Calculated properties

According to r2SCAN meta-GGA, CaInO6I in P312 has a theoretical band-gap energy of 2.94 eV.
At the HSE06 hybrid DFT level, monoclinic La4Se3SCl4 in Pm (ε_biax = -1.2% in the (001) plane) shows a theoretical band-gap energy of 2.21 eV.
According to HSE06 hybrid DFT, tetragonal AuInTe2 in P-4m2 has a theoretical band-gap energy of 0.00 eV.
According to HSE06 hybrid DFT, monoclinic Mg2Pb2Se3Te in Cm has a theoretical band-gap energy of 1.55 eV.
According to r2SCAN meta-GGA, monoclinic Ca4As2ClBr in P2/m has a theoretical band-gap energy of 1.75 eV.
According to HISS, Ta2CrRu in P4/mmm has a theoretical band-gap energy of 0.00 eV.
According to HSE12, trigonal Ti3VC2P2 in P3m1 has a theoretical band-gap energy of 0.00 eV.
According to DD-r2SCANH, monoclinic F in C2/m (at a pressure of 3 GPa) has a theoretical band-gap energy of 10.52 eV.
At the HSE06 hybrid DFT level, NbTaMo4 in Cmm2 shows a theoretical band-gap energy of 0.00 eV.
At the HSE06 hybrid DFT level, cubic Mo6CoCu in Pm-3 shows a theoretical band-gap energy of 0.00 eV.
At the HSE06 hybrid DFT level, LuRhPtAu in Pmmm (on the lattice of ScRhPtAu) shows a theoretical band-gap energy of 0.00 eV.
According to rev-vdW-DF2, tetragonal Cs3Ag2Cl2Br3 in I4/mmm (-2% strain applied along the [110] axis) has a theoretical band-gap energy of 2.11 eV.
At the DFT-LDA level, cubic BeCd3Se4 in P-43m shows a theoretical band-gap energy of 0.96 eV.
At the DFT-LDA level, tetragonal GaAl2BN4 in I-42m shows a theoretical band-gap energy of 3.06 eV.
At the r2SCAN meta-GGA level, hexagonal TlAlO2 in P6_3/mmc shows a theoretical band-gap energy of 0.00 eV.
According to HSE12s+SOC, tetragonal AgIr7 in P4/mmm (-1.5% biaxial strain parallel to (110), zero out-of-plane strain) has a theoretical band-gap energy of 0.00 eV.